Computed values

We ran DFT (r2SCAN) on Co interstitial in a-Si4O5N2 (for q = 0, averaged over cells with only the lowest-energy site of each counted) (remark: this method missed its lab check; a learned potential made the glass; charge or spin leaves the guest in some cells) and found that its nearest-neighbor distance of Co is 1.85 Å.